r²SCAN + SOC predicts that electron carriers in BaSeS2 [No. 113] has a highest power factor over relaxation time (300 K) of 8.4 ×10¹⁰ W/(m K² s), a highest power factor over relaxation time (600 K) of 25 ×10¹⁰ W/(m K² s) and a highest power factor over relaxation time (900 K) of 42 ×10¹⁰ W/(m K² s). DFT-r2SCAN predicts that Hf5K4O12 [No. 164] (T = 600 K) has a frequency below which heat is carried in 100 nm grains (50%) of 64 cm-1 and a frequency below which heat is carried in 100 nm grains (90%) of 272 cm-1.